First-principles data

With PBE0@PBE, we obtain for a (010)-oriented m-hafnium oxide surface (10.4 Å film) an ionization energy of 5.28 eV.
Calculations on a sheet of α-MoO3 in Pnma (1 layer) with DFT (PBE) yield an ionization energy of 8.45 eV. In experiments on MoO3 (Pnma), the ionisation energy is 9.5 eV.
Calculations on a (11-20)-oriented hexagonal cesium magnesium chloride surface in P63/mmc (7.4 Å film) with AM05 yield an ionization energy of 6.57 eV.
Calculations on an ultrathin sheet of Bi3SbTe6 in Cm (1 layer) with HSE06+D3(BJ) yield an ionization energy of 5.58 eV.